Computed values

[r2SCAN meta-GGA] Sn3Mg2Se2Te3 (Immm), +1.5% biaxial strain in the (001) plane: elastic strain energy = 3.754 meV/atom, average in-plane normal stress (+ tensile, − compressive) = 1.418 GPa
[DFT (PBEsol)] Ag3 In1 O8 P2 (#12), +1.5% biaxial strain parallel to (001): elastic strain energy = 1.542 meV/atom, average in-plane normal stress (+ tensile, − compressive) = 1.403 GPa